Simulation summary

compound & symmetry & case & functional & remark & result \\
\hline
Mn3B & Pnma & - & DFT (LDA) & doubtful: it includes the strain energy of another functional's geometry & enthalpy of formation 0.22 eV per atom \\
ScTi5N6 & C2/m & at 8 GPa & DFT (r2SCAN) & - & lattice constant a 5.195 angstrom; lattice parameter b 8.993 angstrom; unit cell dimension c 5.194 angstrom; ρ 5.346 g/cc; average nearest-neighbor distance 2.098 angstrom; d$_{min}$(N–first shell) 2.088 angstrom \\
C16H12N8Se2 & P-1 & at 3 GPa & r²SCAN+D3(BJ) & doubtful & electron effective mass m* 4.00 mₑ \\
C4F6 & R-3m & +2% biaxial strain in the (0001) plane & rVV10 & without LO-TO splitting & highest-frequency Γ mode without LO–TO splitting 2316 cm⁻¹ \\